Boltzmann equation in r²SCAN+rVV10 gives ZnSc₂S₄ thiospinel a wave-like tunneling fraction of the lattice thermal conductivity at 300 K from the Boltzmann transport equation with r2SCAN of 4.00 %, a κ_L anisotropy (max/min) at 300 K from the r²SCAN phonon BTE of 1.00, a lowest principal lattice thermal conductivity at 300 K from the phonon Boltzmann equation with r2SCAN force constants of 9.62 W/mK, a mean relative spectral width of the phonon modes at 300 K from Boltzmann transport theory at the r²SCAN level of 1.40 % and a r2SCAN BTE lattice thermal conductivity at 300 K, averaged over x, y and z of 9.62 W/mK. Boltzmann equation in r²SCAN predicts that BaY2S4 (Pnma) has a wave-like tunneling fraction of the lattice thermal conductivity at 300 K from the Boltzmann transport equation with r2SCAN of 7.00 %, a κ_L anisotropy (max/min) at 300 K from the r²SCAN phonon BTE of 2.07, a lowest principal lattice thermal conductivity at 300 K from the phonon Boltzmann equation with r2SCAN force constants of 2.30 W/mK, a mean relative spectral width of the phonon modes at 300 K from Boltzmann transport theory at the r²SCAN level of 1.60 % and an avg. lattice thermal conductivity (LTC) at 300 K with the r2SCAN meta-GGA of 3.14 W/mK. Boltzmann equation in r²SCAN predicts that rhombohedral In₂(CN₂)₃ (R-3c, rhombohedral) has a wave-like tunneling fraction of the lattice thermal conductivity at 300 K from the Boltzmann transport equation with r2SCAN of 9.45 %, a lattice thermal conductivity anisotropy κ_max/κ_min at 300 K (r2SCAN) of 1.93, a lowest directional κ_L at 300 K (r2SCAN) of 3.41 W/mK, a mean relative phonon linewidth at 300 K (r2SCAN) of 2.5 % and a r2SCAN BTE lattice thermal conductivity at 300 K, averaged over x, y and z of 4.47 W/mK. Boltzmann equation in r²SCAN predicts that triclinic bismuth antimonate (P-1, triclinic) has a wave-like tunneling fraction of the lattice thermal conductivity at 300 K from the Boltzmann transport equation with r2SCAN of 17.59 %, a κ_L anisotropy (max/min) at 300 K from the r²SCAN phonon BTE of 1.34, a lowest principal lattice thermal conductivity at 300 K from the phonon Boltzmann equation with r2SCAN force constants of 2.27 W/mK, a mean relative spectral width of the phonon modes at 300 K from Boltzmann transport theory at the r²SCAN level of 2.73 % and an avg. lattice thermal conductivity (LTC) at 300 K with the r2SCAN meta-GGA of 2.7 W/mK. Boltzmann equation in r²SCAN gives tetragonal Ba₄OF₆ (P4₂/nmc, tetragonal) a wave-like tunneling fraction of the lattice thermal conductivity at 300 K from the Boltzmann transport equation with r2SCAN of 7.50 %, a lattice thermal conductivity anisotropy κ_max/κ_min at 300 K (r2SCAN) of 1.16, a lowest directional κ_L at 300 K (r2SCAN) of 3.71 W/mK, a mean relative phonon linewidth at 300 K (r2SCAN) of 3.2 % and a r2SCAN BTE lattice thermal conductivity at 300 K, averaged over x, y and z of 4.11 W/mK. Boltzmann equation in r²SCAN predicts that hexagonal CsCa(CO₃)F (P-62m, hexagonal) has a wave-like tunneling fraction of the lattice thermal conductivity at 300 K from the Boltzmann transport equation with r2SCAN of 21.55 %, a κ_L anisotropy (max/min) at 300 K from the r²SCAN phonon BTE of 1.49, a lowest principal lattice thermal conductivity at 300 K from the phonon Boltzmann equation with r2SCAN force constants of 1.47 W/mK, a mean relative spectral width of the phonon modes at 300 K from Boltzmann transport theory at the r²SCAN level of 5.09 % and an avg. lattice thermal conductivity (LTC) at 300 K with the r2SCAN meta-GGA of 1.7 W/mK. Boltzmann equation in r²SCAN+rVV10 predicts that monoclinic SiTeS (P2₁/c, monoclinic) has a wave-like tunneling fraction of the lattice thermal conductivity at 300 K from the Boltzmann transport equation with r2SCAN of 2.99 %, a lowest principal lattice thermal conductivity at 300 K from the phonon Boltzmann equation with r2SCAN force constants of 0.78 W/mK and a mean relative spectral width of the phonon modes at 300 K from Boltzmann transport theory at the r²SCAN level of 1.29 %. Boltzmann equation in r²SCAN gives monoclinic BaW₂O₆ (C2/m, monoclinic) a wave-like tunneling fraction of the lattice thermal conductivity at 300 K from the Boltzmann transport equation with r2SCAN of 3.00 %, a κ_L anisotropy (max/min) at 300 K from the r²SCAN phonon BTE of 2.36, a lowest principal lattice thermal conductivity at 300 K from the phonon Boltzmann equation with r2SCAN force constants of 2.81 W/mK, a mean relative spectral width of the phonon modes at 300 K from Boltzmann transport theory at the r²SCAN level of 1.80 % and an avg. lattice thermal conductivity (LTC) at 300 K with the r2SCAN meta-GGA of 5.11 W/mK. Boltzmann equation in r²SCAN predicts that orthorhombic holmium aluminate has a wave-like tunneling fraction of the lattice thermal conductivity at 300 K from the Boltzmann transport equation with r2SCAN of 4.74 %, a lattice thermal conductivity anisotropy κ_max/κ_min at 300 K (r2SCAN) of 1.26, a lowest directional κ_L at 300 K (r2SCAN) of 10.0 W/mK, a mean relative phonon linewidth at 300 K (r2SCAN) of 1.5 % and a r2SCAN BTE lattice thermal conductivity at 300 K, averaged over x, y and z of 11.53 W/mK. Boltzmann equation in r²SCAN predicts that PmTiO3Cl (C2/m) has a wave-like tunneling fraction of the lattice thermal conductivity at 300 K from the Boltzmann transport equation with r2SCAN of 23.82 %, a κ_L anisotropy (max/min) at 300 K from the r²SCAN phonon BTE of 3.23, a lowest principal lattice thermal conductivity at 300 K from the phonon Boltzmann equation with r2SCAN force constants of 0.99 W/mK, a mean relative spectral width of the phonon modes at 300 K from Boltzmann transport theory at the r²SCAN level of 7.55 %, a r2SCAN BTE lattice thermal conductivity at 300 K, averaged over x, y and z of 1.96 W/mK and a r²SCAN κ_l,avg at T = 300 K and grain size d = 20 nm of 1.5 W/mK. Boltzmann equation in r²SCAN+rVV10 gives sulvanite-type copper tantalum selenide a wave-like tunneling fraction of the lattice thermal conductivity at 300 K from the Boltzmann transport equation with r2SCAN of 1.48 %, a κ_L anisotropy (max/min) at 300 K from the r²SCAN phonon BTE of 1.00, a lowest principal lattice thermal conductivity at 300 K from the phonon Boltzmann equation with r2SCAN force constants of 6.29 W/mK, a mean relative spectral width of the phonon modes at 300 K from Boltzmann transport theory at the r²SCAN level of 1.84 % and a r2SCAN BTE lattice thermal conductivity at 300 K, averaged over x, y and z of 6.29 W/mK. Boltzmann equation in r²SCAN+rVV10 gives SnAsS (P-1) a wave-like tunneling fraction of the lattice thermal conductivity at 300 K from the Boltzmann transport equation with r2SCAN of 1.95 %, a κ_L anisotropy (max/min) at 300 K from the r²SCAN phonon BTE of 5.52, a lowest principal lattice thermal conductivity at 300 K from the phonon Boltzmann equation with r2SCAN force constants of 1.14 W/mK, a mean relative spectral width of the phonon modes at 300 K from Boltzmann transport theory at the r²SCAN level of 1.78 % and a mean phonon thermal conductivity κ_ph at 300 K calculated using r2SCAN with van der Waals corrections of 3.34 W/mK. Boltzmann equation in r²SCAN gives rhombohedral Al₂(CN₂)₃ (R-3c, rhombohedral) a wave-like tunneling fraction of the lattice thermal conductivity at 300 K from the Boltzmann transport equation with r2SCAN of 4.69 %, a κ_L anisotropy (max/min) at 300 K from the r²SCAN phonon BTE of 1.48, a lowest principal lattice thermal conductivity at 300 K from the phonon Boltzmann equation with r2SCAN force constants of 12.83 W/mK, a mean relative spectral width of the phonon modes at 300 K from Boltzmann transport theory at the r²SCAN level of 1.11 % and an avg. lattice thermal conductivity (LTC) at 300 K with the r2SCAN meta-GGA of 14.89 W/mK. Boltzmann equation in r²SCAN+rVV10 predicts that rhombohedral ordered BiSbTe₁.₅Se₁.₅ (R3m, rhombohedral) has a wave-like tunneling fraction of the lattice thermal conductivity at 300 K from the Boltzmann transport equation with r2SCAN of 13.69 %, a mean relative spectral width of the phonon modes at 300 K from Boltzmann transport theory at the r²SCAN level of 3.74 % and a r2SCAN BTE lattice thermal conductivity at 300 K, averaged over x, y and z of 1.45 W/mK. Boltzmann equation in r²SCAN gives rhombohedral In₆WO₁₂ (R-3, rhombohedral) a wave-like tunneling fraction of the lattice thermal conductivity at 300 K from the Boltzmann transport equation with r2SCAN of 19.11 %, a lattice thermal conductivity anisotropy κ_max/κ_min at 300 K (r2SCAN) of 1.26, a lowest directional κ_L at 300 K (r2SCAN) of 3.23 W/mK, a mean relative phonon linewidth at 300 K (r2SCAN) of 3.9 % and a r2SCAN BTE lattice thermal conductivity at 300 K, averaged over x, y and z of 3.50 W/mK. Boltzmann equation in r²SCAN predicts that farringtonite (trimagnesium phosphate) has a wave-like tunneling fraction of the lattice thermal conductivity at 300 K from the Boltzmann transport equation with r2SCAN of 5.22 %, a κ_L anisotropy (max/min) at 300 K from the r²SCAN phonon BTE of 1.74, a lowest principal lattice thermal conductivity at 300 K from the phonon Boltzmann equation with r2SCAN force constants of 5.68 W/mK, a mean relative spectral width of the phonon modes at 300 K from Boltzmann transport theory at the r²SCAN level of 1.47 % and an avg. lattice thermal conductivity (LTC) at 300 K with the r2SCAN meta-GGA of 7.59 W/mK.